crystal & symmetry & case & theory & result & measured \\
\hline
AuO2Y & R-3m & temperature: 300, grain: 20, mass of: Au, mass: 63.5 & Boltzmann equation in r2SCAN, with Au's mass set to 63.5 & relative coherence contribution to the lattice thermal conductivity at 300 K (BTE, r2SCAN, one element's mass changed) 3 %; 4-phonon to total scattering rate ratio τ_4ph⁻¹/τ_tot⁻¹ for heat-carrying modes with one element's mass rescaled (phonon BTE, r2SCAN, 300 K) 26 %; phonon mean free path at 50% cumulative lattice thermal conductivity at 300 K (BTE, r2SCAN, one element's mass changed) 13.1 nm; orientationally averaged lattice thermal conductivity κ_lat with boundary scattering in 20 nm grains and the mass of one element changed (r²SCAN-BTE, T = 300 K) 2.97 W/m·K & - \\
wurtzite BP & P63mc & - & PBEsol, quasi-harmonic to first order & orientationally averaged linear TEC α at T = 300 K (GGA-PBEsol) 2.9 10⁻⁶/K; mean linear CTE (300–1000 K, PBEsol) 4.8 10⁻⁶/K; average Grüneisen parameter at 300 K (PBEsol) 0.69 & BP (F-43m): linear thermal expansion coefficient = 2.9 10⁻⁶/K (293 K) \\